DFT results

Compound, Symmetry, Functional, Result
MgCoSn2V3(PO4)6, P1, r²SCAN+U, density of states effective mass for electrons 13 m_e; effective density of states in the conduction band at 300 K 1.1e+21 cm⁻³; energy offset of the next same-spin conduction band 0.04 eV; spin splitting between the conduction band edges 0.92 eV; DOS effective mass m*_DOS (holes) 13 m_e; effective DOS Nv (T = 300 K) 1.1e+21 cm⁻³
K4AuICl2, P2/m, r²SCAN+rVV10, density of states effective mass for electrons 0.82 m_e; effective density of states in the conduction band at 300 K 1.9e+19 cm⁻³; energy distance from the lowest conduction band to the next 0.87 eV; hole mass 2.0 m_e; DOS effective mass m*_DOS (holes) 3.4 m_e; effective DOS Nv (T = 300 K) 1.5e+20 cm⁻³
Na3Ca2PuO6, C2/m, r2SCAN, density of states effective mass for electrons 35 m_e; effective density of states in the conduction band at 300 K 5.1e+21 cm⁻³; energy offset of the next same-spin conduction band 0.37 eV; hole mass 23 m_e; DOS effective mass m*_DOS (holes) 16 m_e; effective DOS Nv (T = 300 K) 1.6e+21 cm⁻³
LiBaNpN3, Cmcm, r2SCAN, density of states effective mass for electrons 5.3 m_e; effective density of states in the conduction band at 300 K 3.1e+20 cm⁻³; energy offset of the next same-spin conduction band 0.06 eV; hole mass 2.8 m_e; DOS effective mass m*_DOS (holes) 2.5 m_e; effective DOS Nv (T = 300 K) 9.8e+19 cm⁻³
Rb2SiH4, P21/m, r2SCAN, density of states effective mass for electrons 1.4 m_e; effective density of states in the conduction band at 300 K 4.3e+19 cm⁻³; energy distance from the lowest conduction band to the next 0.00 eV; hole mass 2.1 m_e; DOS effective mass m*_DOS (holes) 2.8 m_e; effective DOS Nv (T = 300 K) 1.1e+20 cm⁻³
GaTaO4, I41md, r2SCAN, density of states effective mass for electrons 1.0 m_e; effective density of states in the conduction band at 300 K 2.7e+19 cm⁻³; energy distance from the lowest conduction band to the next 0.89 eV; hole mass 1.9 m_e; DOS effective mass m*_DOS (holes) 1.9 m_e; effective DOS Nv (T = 300 K) 6.7e+19 cm⁻³
Ni(NH3)2Br2, C2/m, r²SCAN+U+rVV10, density of states effective mass for electrons 7.9 m_e; effective density of states in the conduction band at 300 K 5.6e+20 cm⁻³; energy offset of the next same-spin conduction band 0.57 eV; hole mass 3.3 m_e; DOS effective mass m*_DOS (holes) 6.3 m_e; effective DOS Nv (T = 300 K) 4e+20 cm⁻³
LaInTeO6, P-31c, r2SCAN, density of states effective mass for electrons 0.51 m_e; effective density of states in the conduction band at 300 K 9e+18 cm⁻³; energy distance from the lowest conduction band to the next 0.71 eV; hole mass 5.0 m_e; DOS effective mass m*_DOS (holes) 9.5 m_e; effective DOS Nv (T = 300 K) 7.3e+20 cm⁻³
RbPbIBr2, P4/mbm, r²SCAN+rVV10, density of states effective mass for electrons 0.50 m_e; effective density of states in the conduction band at 300 K 8.7e+18 cm⁻³; energy distance from the lowest conduction band to the next 0.47 eV; hole mass 0.26 m_e; DOS effective mass m*_DOS (holes) 0.26 m_e; effective DOS Nv (T = 300 K) 3.4e+18 cm⁻³
Cu2ZnTeO6, C2/c, r2SCAN, density of states effective mass for electrons 12 m_e; effective density of states in the conduction band at 300 K 1e+21 cm⁻³; energy offset of the next same-spin conduction band 0.00 eV; hole mass 5.4 m_e; DOS effective mass m*_DOS (holes) 12 m_e; effective DOS Nv (T = 300 K) 1.1e+21 cm⁻³
Rb2Au2P2S6, C2/m, r²SCAN+rVV10, density of states effective mass for electrons 0.79 m_e; effective density of states in the conduction band at 300 K 1.8e+19 cm⁻³; energy distance from the lowest conduction band to the next 0.71 eV; hole mass 1.3 m_e; DOS effective mass m*_DOS (holes) 2.5 m_e; effective DOS Nv (T = 300 K) 9.9e+19 cm⁻³
C6H8FNO2, P41, r²SCAN+rVV10, density of states effective mass for electrons 8.3 m_e; effective density of states in the conduction band at 300 K 6e+20 cm⁻³; energy distance from the lowest conduction band to the next 0.00 eV; hole mass 17 m_e; DOS effective mass m*_DOS (holes) 17 m_e; effective DOS Nv (T = 300 K) 1.8e+21 cm⁻³